Computed values

Task: estimate the DFT-HSE06 result for H migration by the interstitial mechanism in BeO (wurtzite, charge +1) (remark: this method missed its lab check).
Answer: migration barrier (within the (0 0 1) plane) 0.77 eV

Task: estimate the CCSD(T) embedded in RPA+ result for N diffusing interstitially in 4H-CSi (charge state -1) (remark: this method missed its lab check).
Answer: migration barrier (within the (0 0 1) plane) 2.53 eV

Q: What does r2SCAN on a learned potential's paths give for N vacancy (Vac_N) diffusion in cubic N₈NbTi₇ (space group Fm-3m) (path: the easiest)?
A: The migration barrier is 3.12 eV.

Q: What does DFT-HSE06 give for Ar diffusing interstitially in wurtzite GaN (charge state 0) (remark: r2SCAN's value in the smaller cell, where this and the later corrections are taken, differs from the larger cell's by 0.24 eV; this method missed its lab check)?
A: The migration barrier (within the (0 0 1) plane) is 1.18 eV.

Task: estimate the DFT-HSE06 result for Li diffusing interstitially in fluorite-type CaF₂ (space group Fm-3m) (charge state +1).
Answer: migration barrier (in all three dimensions) 1.10 eV

Task: estimate the DFT-r2SCAN result for S diffusing interstitially in β-Ga₂O₃ (charge state +2) (remark: this method missed its lab check).
Answer: migration barrier (along [0 1 0]) 0.85 eV

Task: estimate the RPA+ on r2SCAN's orbitals result for vacancy-mediated Sn diffusion on the Ga sublattice in zinc-blende AsGa (charge state -2) (remark: this method missed its lab check).
Answer: migration barrier (in all three dimensions) 2.15 eV

Task: estimate the DFT-HSE06 result for Zn diffusing interstitially in bulk 2H-Se₂W (space group P6₃/mmc) (charge state 0).
Answer: migration barrier (within the (0 0 1) plane) 1.10 eV

Q: What does DFT-HSE06 give for Cu migration by the interstitial mechanism in GeO2 (space group P42/mnm) (rutile, charge +2, unpaired electrons: 1)?
A: The migration barrier (along [0 0 1]) is 0.38 eV.

Task: estimate the DFT-r2SCAN result for S migration by the interstitial mechanism in AlAs (zinc-blende, charge 0).
Answer: migration barrier (in all three dimensions) 0.85 eV

Task: estimate the DFT-HSE06 result for Na diffusing interstitially in bulk 2H-MoS₂ (charge state +1) (remark: r2SCAN's barrier changed by -0.16 eV from the smaller supercell to the larger, so it may not be converged in the cell's size; this method missed its lab check).
Answer: migration barrier (within the (0 0 1) plane) 1.07 eV

Task: estimate the DFT-r2SCAN result for vacancy-mediated Ag diffusion on the Rh sublattice in fcc Rh (space group Fm-3m).
Answer: migration barrier (in all three dimensions) 1.88 eV, top of the highest hop in which the guest moves 1.05 eV, activation energy of diffusion 3.51 eV, vacancy formation energy 1.81 eV and solute-vacancy binding energy (positive if they attract) 0.18 eV

Q: What does DFT-HSE06 give for Mg vacancy (Vac_Mg) diffusion in rock-salt MgO (charge state -2) (remark: not checked against measurements)?
A: The migration barrier (one hop, over the shortest distance, 2.97 Å) is 2.02 eV.

Q: What does DFT-HSE06 give for Zr diffusing interstitially in bixbyite O₃Sc₂ (space group Ia-3) (charge state +2)?
A: The migration barrier (in all three dimensions) is 1.73 eV.

Q: What does DFT-r2SCAN give for W migration by the vacancy mechanism in Cu (space group Fm-3m) (fcc, on Cu's site, paired with a vacancy of Cu)?
A: The migration barrier (in all three dimensions) is 1.16 eV, the top of the highest hop in which the guest moves is 1.16 eV, the activation energy of diffusion is 2.31 eV, the vacancy formation energy is 1.18 eV and the solute-vacancy binding energy (positive if they attract) is 0.03 eV.
Experimentally, Cu (Fm-3m) has an activation energy of diffusion of 226 kJ/mol (for W).

Q: What does CCSD(T) embedded in RPA+ give for Br vacancy (Vac_Br) diffusion in rock-salt BrRb (charge state +1)?
A: The migration barrier (one hop, over the shortest distance, 4.90 Å) is 0.68 eV.

Q: What does r2SCAN on a learned potential's paths give for O vacancy (Vac_O) diffusion in tetragonal ordered Hf₀.₈₇₅Zr₀.₁₂₅O₂ (space group I-4m2) (ion charge: -2, path: the easiest)?
A: The migration barrier is 0.35 eV.

Q: What does CCSD(T) embedded in RPA+ give for Zr diffusing interstitially in zinc-blende InP (charge state +4)?
A: The migration barrier (in all three dimensions) is 2.47 eV.

Task: estimate the DFT-r2SCAN result for Ge diffusing interstitially in cuprite Cu₂O (space group Pn-3m) (charge state 0) (remark: The lowest form's or the saddle's largest moves, in the smaller cell and then in HSE06, add up to over 0.8 Å, so HSE06's value is less sure).
Answer: migration barrier (in all three dimensions) 0.82 eV

Task: estimate the DFT-r2SCAN result for Br diffusing interstitially in hexagonal La₂O₃ (space group P-3m1) (charge state -1).
Answer: migration barrier (within the (0 0 1) plane) 0.91 eV and upper bound on the migration barrier (in all three dimensions) 2.39 eV

Task: estimate the HSE06 on a learned potential's paths result for Cd vacancy (Vac_Cd) diffusion in zinc-blende CdS (ion charge: 2, path: the easiest).
Answer: migration barrier 0.92 eV

Q: What does DFT-r2SCAN give for Ti diffusing interstitially in zinc-blende GaP (charge state +1, unpaired electrons: 3)?
A: The migration barrier (in all three dimensions) is 1.77 eV.

Q: What does DFT-r2SCAN give for Ni diffusing interstitially in rhombohedral LiO₃Ta (space group R3c) (charge state +2, unpaired electrons: 2)?
A: The migration barrier (within the (0 0 1) plane) is 1.92 eV and the upper bound on the migration barrier (in all three dimensions) is 2.09 eV.

Task: estimate the r2SCAN on a learned potential's paths result for Co migration by the vacancy mechanism in WCo7 (space group P-6m2) (path: the easiest).
Answer: migration barrier 0.85 eV

Q: What does r2SCAN on a learned potential's paths give for Mg diffusing interstitially in orthorhombic B₄Mg (space group Pnma) (path: the easiest)?
A: The migration barrier is 0.32 eV.

Task: estimate the DFT-HSE06 result for Be diffusing interstitially in corundum Al₂O₃ (charge state +2) (remark: this method missed its lab check).
Answer: migration barrier (in all three dimensions) 1.68 eV

Q: What does DFT-r2SCAN give for W diffusing interstitially in ordered zinc-blende In₀.₅Ga₀.₅As (space group P-4m2) (charge state +2, unpaired electrons: 2) (remark: The search reached its limit of time before it had tried every likely hop, so a lower path is likelier than usual; If the spin changes on the way, to 4 unpaired electrons, the barrier in HSE06 could be as low as 0.90 eV)?
A: The migration barrier (within the (0 0 1) plane) is 1.10 eV and the upper bound on the migration barrier (in all three dimensions) is 1.44 eV.

Task: estimate the DFT-r2SCAN result for Ru diffusing interstitially in rutile O₂Sn (space group P4₂/mnm) (charge state +2) (remark: At the highest saddle the closed shell isn't the lowest electronic state; If the spin changes on the way, to 2 unpaired electrons, the barrier in r2SCAN could be as low as 1.88 eV).
Answer: migration barrier (in all three dimensions) 2.59 eV

Q: What does DFT-r2SCAN give for O vacancy (Vac_O) diffusion in rutile O₂Ti (charge state +2) (remark: not checked against measurements)?
A: The migration barrier (one hop, over the second shortest distance, 2.78 Å) is 1.20 eV.

Q: What does DFT-r2SCAN give for F diffusing interstitially in zircon-type O₄SiZr (charge state +1) (remark: At the highest saddle the closed shell isn't the lowest electronic state; this method missed its lab check)?
A: The migration barrier (along [0 1 0]) is 1.71 eV.

Q: What does DFT-HSE06 give for Ca migration by the vacancy mechanism in ZnSe (space group F-43m) (zinc-blende, on Zn's site, paired with a vacancy of Zn, charge -2) (remark: The r2SCAN search in 128 sites also met a path whose top is at only about 1.3 eV)?
A: The migration barrier (in all three dimensions) is 1.54 eV and the top of the highest hop in which the guest moves is 0.21 eV.

Q: What does DFT-r2SCAN give for Pt diffusing interstitially in orthorhombic F₃Y (space group Pnma) (charge state 0)?
A: The migration barrier (along [0 1 0]) is 1.06 eV and the upper bound on the migration barrier (in all three dimensions) is 1.32 eV.